Simulation summary

When the reaction Hf(MeCp)2Me(OMe) → Hf(MeCp)2(OMe)* + Me* (Hf(MeCp)2Me(OMe) = methoxo(methyl)bis(methylcyclopentadienyl)hafnium) at a full inhibitor layer of aniline (bound by aniline → C6H6N* + ½ H2; 2.7 per nm²) on clean tungsten (110) surface (1.48 nm² supercell, gas pressure 10 Pa) is calculated with transition-state theory on r²SCAN+rVV10 (remark: not checked against measurements; from a constrained structure, not a true saddle; its electronic state is in doubt; with estimated vibrations), the base-10 logarithm of the Arrhenius A factor for reaction from the adsorbed precursor state in s⁻¹ at 250 °C is 9.7 and the log10 of the forward rate constant from the adsorbed state (s⁻¹) at 250 °C is -20.8.
We ran transition-state theory on r²SCAN+rVV10 on the reaction Ru(PhEt)(Et-chd·H)* + H2 → RuH(PhEt)(Et-chd·H)* + H* (with that H on an atom that held the fragment) on β-Si3N4(0001) with 6.0 OH and 6.0 NH per nm², carrying the product of O-H* + Ru(PhEt)(Et-chd) → O-Ru(PhEt)(Et-chd·H)* (1.50 nm² cell, gas at 10 Pa) (remark: not checked against measurements; a lower path may exist; the slab has a lower form; with estimated vibrations) and found that its base-10 logarithm of the Arrhenius A factor for reaction from the adsorbed precursor state in s⁻¹ at 250 °C is 10.7 and its log10 of the forward rate constant from the adsorbed state (s⁻¹) at 250 °C is 2.4.
When the reaction HfCl4 → HfCl3* + Cl* at a full inhibitor layer of (dimethylamino)trimethylsilane (bound by SiMe3(NMe2) → SiC5H14N* + ½ H2; 1.9 per nm²) on clean iridium (111) surface (1.59 nm² supercell, gas pressure 10 Pa) is calculated with transition-state theory on r²SCAN+rVV10 (remark: not checked against measurements; a higher saddle may lie on the way; the inhibitors move aside, over an unknown barrier; with estimated vibrations), the base-10 logarithm of the Arrhenius A factor for reaction from the adsorbed precursor state in s⁻¹ at 250 °C is 13.1.
We ran transition-state theory on r²SCAN+rVV10 on the reaction O-H* + Ru(EtCp)2 → O-Ru(EtCp)* + EtCpH (Ru(EtCp)2 = bis(ethylcyclopentadienyl)ruthenium) at a full inhibitor layer of aniline (bound by aniline + OH* → C6H6N* + H2O; 4.9 per nm²) on hydroxyl-covered wurtzite ZnO(0001) (bridging OH coverage 5.6 nm⁻²) (1.44 nm² supercell, gas pressure 10 Pa) (remark: not checked against measurements; from a constrained structure, not a true saddle; the polar slab has an unscreened field; with estimated vibrations) and found that its base-10 logarithm of the Arrhenius A factor for reaction from the adsorbed precursor state in s⁻¹ at 250 °C is 12.9 and its log10 of the forward rate constant from the adsorbed state (s⁻¹) at 250 °C is -80.8.
We ran transition-state theory on r²SCAN+rVV10 on the reaction Cu(dmap)2 → C10H23CuN2O2* + H* (by C-H scission, with the H going to the surface's N; Cu(dmap)2 = bis(1-dimethylamino-2-propoxo)copper) on clean TiN(100) surface (1.78 nm² supercell, gas pressure 10 Pa) (remark: this method missed its lab check on sticking probabilities; the adsorbed molecule has a nearly broken bond; with estimated vibrations) and found that its base-10 logarithm of the Arrhenius A factor for reaction from the adsorbed precursor state in s⁻¹ at 250 °C is 13.0 and its log10 of the forward rate constant from the adsorbed state (s⁻¹) at 250 °C is 0.2.
When the reaction SiH3(NSi2H6) → SiH3* + NSi2H6* at a full inhibitor layer of aniline (bound by aniline → C6H6N* + ½ H2; 5.4 per nm²), less one molecule per cell, on bare Cu(111) (1.48 nm² cell, gas at 10 Pa) is calculated with transition-state theory on r²SCAN+rVV10 (remark: not checked against measurements; the inhibitors move aside, over an unknown barrier; with estimated vibrations), the base-10 logarithm of the Arrhenius A factor for reaction from the adsorbed precursor state in s⁻¹ at 250 °C is 10.0 and the log10 of the forward rate constant from the adsorbed state (s⁻¹) at 250 °C is 1.2.
We ran transition-state theory on r²SCAN+rVV10 on the reaction [C6H4N3]* + Hf(NMe2)4 → NMe2* + [C6H4N3]Hf(NMe2)3* (Hf(NMe2)4 = tetrakis(dimethylamido)hafnium) at a full inhibitor layer of benzotriazole (bound by benzotriazole + OH* → C6H4N3* + H2O; 4.2 per nm²), less one molecule per cell, on amorphous HfO2 with 6.7 OH per nm² (1.19 nm² cell, gas at 10 Pa) (remark: not checked against measurements; from a constrained structure, not a true saddle; one patch of a glass that a learned potential made; the top is only an upper limit; the top may be a constrained point on the way into the layer; the top of the way in, as none of the reaction's own was located; with estimated vibrations) and found that its base-10 logarithm of the Arrhenius A factor for reaction from the adsorbed precursor state in s⁻¹ at 250 °C is 9.8 and its log10 of the forward rate constant from the adsorbed state (s⁻¹) at 250 °C is -1.3.
We ran transition-state theory on r²SCAN+rVV10 on the reaction HfCl4 → HfCl3* + Cl* at a full inhibitor layer of pivalic acid (bound by tBuCOOH → C5H9O2* + ½ H2; 3.8 per nm²), less one molecule per cell, on clean ruthenium (0001) surface (1.57 nm² supercell, gas pressure 10 Pa) (remark: not checked against measurements; from a constrained structure, not a true saddle; the inhibitors move aside, over an unknown barrier; the rate leaves out the wait in a deeper state, so may be far too fast; the top may be a constrained point on the way into the layer; with estimated vibrations) and found that its base-10 logarithm of the Arrhenius A factor for reaction from the adsorbed precursor state in s⁻¹ at 250 °C is 12.4.
When the reaction Ru(tmm)(CO)3 → Ru(tmm)(CO)2* + CO (Ru(tmm)(CO)3 = tricarbonyl(trimethylenemethane)ruthenium) at a full inhibitor layer of aniline (bound by aniline → C6H6N* + H*; 2.7 per nm²) on clean, unfunctionalized surface of amorphous Al₂O₃ (1.11 nm² supercell, gas pressure 10 Pa) is calculated with transition-state theory on r²SCAN+rVV10 (remark: not checked against measurements; an unconfirmed saddle; one patch of a glass that a learned potential made; with estimated vibrations), the base-10 logarithm of the Arrhenius A factor for reaction from the adsorbed precursor state in s⁻¹ at 250 °C is 14.2 and the log10 of the forward rate constant from the adsorbed state (s⁻¹) at 250 °C is -11.5.
We ran transition-state theory on r²SCAN+rVV10 on the reaction MoCl5 → MoCl4* + Cl* at a full inhibitor layer of butanethiol (bound by BuSH → C4H9S* + ½ H2; 5.4 per nm²) on bare Pt(111) (1.67 nm² cell, gas at 10 Pa) (remark: not checked against measurements; an unconfirmed saddle; each molecule is taken to wait as the bound ion; includes a rearrangement of the surface; the adsorbed precursor is ionized, so this holds only at about one per cell; the inhibitors move aside, over an unknown barrier; with estimated vibrations) and found that its base-10 logarithm of the Arrhenius A factor for reaction from the adsorbed precursor state in s⁻¹ at 400 °C is 11.9 and its log10 of the forward rate constant from the adsorbed state (s⁻¹) at 400 °C is -3.3.
We ran transition-state theory on r²SCAN+rVV10 on the reaction MoOCl4 → MoOCl4* (with its Mo=O added across a bond of the surface's Si, which opens) on amorphous SiO2 with 4.1 F per nm² (1.45 nm² cell, gas at 10 Pa) (remark: this method missed its lab check on sticking probabilities; a higher saddle may lie on the way; one patch of a glass that a learned potential made; the slab has a lower form; with estimated vibrations) and found that its base-10 logarithm of the Arrhenius A factor for reaction from the adsorbed precursor state in s⁻¹ at 250 °C is 12.1 and its log10 of the forward rate constant from the adsorbed state (s⁻¹) at 250 °C is -0.4.
When the reaction Ru(tmm)(CO)3 → Ru(tmm)(CO)2* + CO* (Ru(tmm)(CO)3 = tricarbonyl(trimethylenemethane)ruthenium) at a full inhibitor layer of 3-hexyne (bound by hexyne → C6H9* + ½ H2; 3.4 per nm²) on clean cobalt (0001) surface (1.47 nm² supercell, gas pressure 10 Pa) is calculated with transition-state theory on r²SCAN+rVV10 (remark: not checked against measurements; from a constrained structure, not a true saddle; the top is only an upper limit; the top may be a constrained point on the way into the layer; with estimated vibrations), the base-10 logarithm of the Arrhenius A factor for reaction from the adsorbed precursor state in s⁻¹ at 250 °C is 12.5 and the log10 of the forward rate constant from the adsorbed state (s⁻¹) at 250 °C is -10.2.
When the reaction O-[C4H12NSi]* + Hf(NMe2)4 → O-Hf(NMe2)3* + [C4H12NSi]NMe2 (Hf(NMe2)4 = tetrakis(dimethylamido)hafnium) at a full inhibitor layer of bis(dimethylamino)dimethylsilane (bound by SiMe2(NMe2)2 + H* → SiC4H12N* + C2H7N; 1.9 per nm²) on disordered RuO2 layer on Ru(0001), with 3.8 OH per nm² (a model of ruthenium's native oxide) (1.57 nm² cell, gas at 10 Pa) is calculated with transition-state theory on r²SCAN+rVV10 (remark: not checked against measurements; from a constrained structure, not a true saddle; one patch of a glass that a learned potential made; with estimated vibrations), the base-10 logarithm of the Arrhenius A factor for reaction from the adsorbed precursor state in s⁻¹ at 250 °C is 13.1 and the log10 of the forward rate constant from the adsorbed state (s⁻¹) at 250 °C is 2.2.
We ran transition-state theory on r²SCAN+rVV10 on the reaction Ru(tmm)(CO)3 → RuC6H6O2* + CO* (Ru(tmm)(CO)3 = tricarbonyl(trimethylenemethane)ruthenium) on Mo(110) surface covered by half a monolayer of oxygen on triply coordinated sites in a (2×1) pattern (1.12 nm² supercell, gas pressure 10 Pa) (remark: this method missed its lab check on sticking probabilities; a lower, reacted state exists; with estimated vibrations) and found that its base-10 logarithm of the Arrhenius A factor for reaction from the adsorbed precursor state in s⁻¹ at 250 °C is 13.9 and its log10 of the forward rate constant from the adsorbed state (s⁻¹) at 250 °C is 8.2.
When the reaction Ru(EtCp)(dmpd) → C14H19Ru* + H* (by C-H scission, with the H going to the surface's N; Ru(EtCp)(dmpd) = (2,4-dimethylpentadienyl)(ethylcyclopentadienyl)ruthenium) on clean c-TaN(100), distorted (1.54 nm² supercell, gas pressure 10 Pa) is calculated with transition-state theory on r²SCAN+rVV10 (remark: this method missed its lab check on sticking probabilities; a higher saddle may lie on the way; a structure isn't fully relaxed; crowded by its periodic images; its electronic state is in doubt; the adsorbed molecule has a nearly broken bond; the ideal slab's distortion is peculiar to this cell; with estimated vibrations), the base-10 logarithm of the Arrhenius A factor for reaction from the adsorbed precursor state in s⁻¹ at 250 °C is 12.8 and the log10 of the forward rate constant from the adsorbed state (s⁻¹) at 250 °C is -2.2.